DFT results

Cd2CaCs2Se4 (C2/m) ((010) plane strained biaxially by -3%) was studied in r²SCAN, where its calculated band-gap energy equals 1.92 eV.